First-principles data

At the r²SCAN+rVV10 with HSE06 band edges level, the Zr3N4(100) (Pnma)/Cu2HgSiSe4(110) (Pmn21) interface shows a valence band step from Cu2HgSiSe4 to Zr3N4 of -0.39 eV and a conduction band step from Cu2HgSiSe4 to Zr3N4 of 0.53 eV. At the r²SCAN+rVV10 with HSE06 band edges level, the Ta2O5(100) (C2/c)/HfO2(011) (Pbca) interface shows a valence band step from HfO2 to Ta2O5 of -0.12 eV and a conduction band step from HfO2 to Ta2O5 of -1.44 eV. According to r²SCAN+rVV10 with HSE06 band edges, I4mm BaSrTi2O6(110) [perovskite (100)] on Fm-3m Ba2MgWO6(100) has a valence band step from Ba2MgWO6 to BaSrTi2O6 of 0.48 eV and a conduction band step from Ba2MgWO6 to BaSrTi2O6 of -0.50 eV. At the r²SCAN+rVV10 with HSE06 band edges level, the CdSe(11-20) (P63mc)/NbO2(101) (I41/a) interface shows a valence band step from NbO2 to CdSe of -0.98 eV and a conduction band step from NbO2 to CdSe of -1.04 eV. According to r²SCAN+rVV10 with HSE06 band edges, the Cu2HgGeS4(001) (I-42m)/CaZnF4(001) (I41/a) interface has a valence band step from CaZnF4 to Cu2HgGeS4 of 5.11 eV and a conduction band step from CaZnF4 to Cu2HgGeS4 of -1.63 eV. At the r²SCAN+rVV10 with HSE06 band edges level, R-3m RbNdO2(10-14) on P42/mnm TiO2(110) (remark: 4f levels left out) shows a valence band step from TiO2 to RbNdO2 of 0.27 eV and a conduction band step from TiO2 to RbNdO2 of 1.68 eV. According to r²SCAN+rVV10 with HSE06 band edges, the CuPN2(101) (I-42d)/Ba2PCl(10-14) (R-3m) interface has a valence band step from Ba2PCl to CuPN2 of -0.46 eV and a conduction band step from Ba2PCl to CuPN2 of 1.02 eV. According to r²SCAN+rVV10, the Ga2AsP(100) (P-4m2) [zincblende (110)]/GaAs(110) (F-43m) interface (remark: not checked against measurements) has a valence band step from GaAs to Ga2AsP of -0.20 eV and a conduction band step from GaAs to Ga2AsP of 0.27 eV. At the r²SCAN+rVV10 with HSE06 band edges level, the HfZrO4(10-2) (P21) [ferroelectric hafnia (210)]/BiTaO4(010) (Pnna) interface shows a valence band step from BiTaO4 to HfZrO4 of -0.27 eV and a conduction band step from BiTaO4 to HfZrO4 of 1.23 eV. At the r²SCAN+rVV10 with HSE06 band edges level, the AlInAs2(001) (P-4m2) [zincblende (100)]/K2UO4(001) (I4/mmm) interface shows a valence band step from K2UO4 to AlInAs2 of 2.05 eV and a conduction band step from K2UO4 to AlInAs2 of 0.16 eV. At the r²SCAN+rVV10 with HSE06 band edges level, the GaSe(0001) (P63/mmc)/HfSiO4(101) (I41/amd) interface shows a valence band step from HfSiO4 to GaSe of 1.36 eV and a conduction band step from HfSiO4 to GaSe of -4.14 eV. According to HSE, the CuInTe2(001) (I-42d)/ZnSnSb2(100) (I-42d) interface, lattice match 2 (remark: not checked against measurements) has a valence band step from ZnSnSb2 to CuInTe2 of -0.07 eV and a conduction band step from ZnSnSb2 to CuInTe2 of 0.41 eV.